Computed values

an O vacancy near the interface of SiO2 on Si3N4 (model 2), 0.6 Å into the amorphous SiO2 from interface 1, at a site bonded to 2 Si by TASK (remark: one site in one model; shallow levels aren't counted) => most stable defect charge state with the Fermi energy at the amorphous Si₃N₄ valence-band edge 2 e, stable charge q with the Fermi energy at the amorphous Si₃N₄ conduction-band edge -1 e